First-principles data

Ba2SrRuO6 (I4/m), (101) surface, ending in half a plane of Sr over O by DFT-r2SCAN => magnetization integrated within the sphere around each topmost Ru atom 1.00 μ_B
GdTiO3 (Pnma), (001) surface, ending in 2 O over O by DFT-r2SCAN => magnetization integrated within the sphere around each topmost Gd atom 6.87 μ_B, magnetization integrated within the sphere around each topmost Ti atom 0.26 μ_B
stoiberite (Cu5V2O10), (10-2) facet, terminated by 0.5 O (out of 2 O) over Cu (out of Cu2O), half a layer of O, Cu, O, half a layer of O, CuO (out of Cu2O), 1.5 O (out of 2 O) and VO by DFT-r2SCAN => magnetization integrated within the sphere around each topmost Cu atom 0.49 μ_B
SrZnCr(PO4)2 (P-1), (-111) surface, ending in Zn (out of ZnO) over O (out of ZnO) and O by r²SCAN+U => magnetization integrated within the sphere around each topmost Cr atom 2.97 μ_B
Ag4Cu3F10(001) (No. 139), terminated by F over Ag by DFT-r2SCAN => magnetization integrated within the sphere around each topmost Cu atom 0.81 μ_B
GdNiAl2(100) (No. 63), terminated by GdNiAl2 over GdNiAl2 by DFT-r2SCAN => magnetization integrated within the sphere around each topmost Gd atom 7.18 μ_B
NbCo2B(010) (No. 14), terminated by 2 Co over NbB by DFT-r2SCAN => magnetization integrated within the sphere around each topmost Co atom 1.48 μ_B
Fe2Co3Ni2(001) (No. 12), terminated by half a layer of Co over Fe by DFT-r2SCAN => magnetization integrated within the sphere around each topmost Co atom 2.04 μ_B, magnetization integrated within the sphere around each topmost Fe atom 3.17 μ_B, magnetization integrated within the sphere around each topmost Ni atom 0.81 μ_B
Gd2Ir3Al9 (Cmcm), (110) surface, ending in Al over GdIr2Al5 by DFT-r2SCAN => magnetization integrated within the sphere around each topmost Gd atom 7.16 μ_B
CoPd2Se2(110) (No. 72), terminated by half a layer of Pd over Se by DFT-r2SCAN => magnetization integrated within the sphere around each topmost Co atom 1.75 μ_B
double perovskite LiSm2OsO6(010), terminated by O over O by DFT-r2SCAN (remark: 4f moments left out) => magnetization integrated within the sphere around each topmost Os atom 1.17 μ_B
LuCu2O4(110) (No. 15), terminated by half a layer of Cu over LuO by DFT-r2SCAN => magnetization integrated within the sphere around each topmost Cu atom 0.32 μ_B
FeI2(001) (No. 12), terminated by I over Fe by r²SCAN+U+rVV10 => magnetization integrated within the sphere around each topmost Fe atom 3.63 μ_B
post-perovskite Fe2O3(001), terminated by half a layer of FeO over O by r²SCAN+U => magnetization integrated within the sphere around each topmost Fe atom 3.78 μ_B
Sr2NiReO6 (I4/m), (001) surface, ending in half a plane of Sr2O2 over NiReO4 by DFT-r2SCAN => magnetization integrated within the sphere around each topmost Ni atom 1.18 μ_B, magnetization integrated within the sphere around each topmost Re atom 0.09 μ_B
Mn2CoAl2B2 (Cmmm), (110) surface, ending in Al over B by DFT-r2SCAN => magnetization integrated within the sphere around each topmost Mn atom 3.31 μ_B, magnetization integrated within the sphere around each topmost Co atom 0.86 μ_B
Ti5Te4(110) (No. 87), terminated by Te over Ti by DFT-r2SCAN => magnetization integrated within the sphere around each topmost Ti atom 1.23 μ_B
NiNb3S6(0001) (No. 182), terminated by half a layer of Ni over 3 S by DFT-r2SCAN => magnetization integrated within the sphere around each topmost Ni atom 0.83 μ_B
C30H26Cu3N4O10(010) (No. 2), terminated by H (out of 4 H) over half a layer of H, C, C, half a layer of H, C, 3 H (out of 4 H) and C by r²SCAN+rVV10 => magnetization integrated within the sphere around each topmost Cu atom 0.64 μ_B
Sc6Sn2O(110) (No. 225), terminated by half a layer of Sc over Sc2Sn2O by DFT-r2SCAN => magnetization integrated within the sphere around each topmost Sc atom 0.53 μ_B
Co3Sn2 (Pnma), (100) surface, ending in Sn over Co by DFT-r2SCAN => magnetization integrated within the sphere around each topmost Co atom 1.81 μ_B
CuSiO3(001) (No. 51), terminated by O (out of SiO) over Si (out of SiO) and 2 O by r²SCAN+rVV10 => magnetization integrated within the sphere around each topmost Cu atom 0.71 μ_B
Ti3VC3 (Cmcm), (010) surface, ending in Ti over Ti2C3 by DFT-r2SCAN => magnetization integrated within the sphere around each topmost V atom 0.62 μ_B
Gd(NO3)(OH)2(10-1) (No. 4), terminated by 2 O over H by r²SCAN+rVV10 => magnetization integrated within the sphere around each topmost Gd atom 6.88 μ_B
V4SiSb2 (I4/mcm), (100) surface, ending in V over Sb by DFT-r2SCAN => magnetization integrated within the sphere around each topmost V atom 1.46 μ_B
Ba2Ni2ClF7 (P21/m), (001) surface, ending in Cl over Ba by r²SCAN+U => magnetization integrated within the sphere around each topmost Ni atom 1.70 μ_B
Eu5Sn3H(101) (No. 140), terminated by half a layer of Eu over half a layer of SnH, half a layer of Eu, Sn and Eu by DFT-r2SCAN => magnetization integrated within the sphere around each topmost Eu atom 6.64 μ_B
Ta5Nb4Fe(110) (No. 123), terminated by Ta5Nb4Fe over Ta5Nb4Fe by DFT-r2SCAN => magnetization integrated within the sphere around each topmost Fe atom 2.24 μ_B
FeSbO4(010) (No. 65), terminated by O over FeSbO2 by r²SCAN+U => magnetization integrated within the sphere around each topmost Fe atom 3.95 μ_B
CuV3O8(010) (No. 2), terminated by VO over O by DFT-r2SCAN => magnetization integrated within the sphere around each topmost Cu atom 0.00 μ_B, magnetization integrated within the sphere around each topmost V atom 0.00 μ_B
BiFeIrO6(10-12) (No. 163), terminated by O over O, O and O by DFT-r2SCAN => magnetization integrated within the sphere around each topmost Ir atom 0.62 μ_B, magnetization integrated within the sphere around each topmost Fe atom 3.52 μ_B
NiAs-type TiSe(10-10) (No. 194), terminated by Se over 2 Ti by DFT-r2SCAN => magnetization integrated within the sphere around each topmost Ti atom 1.02 μ_B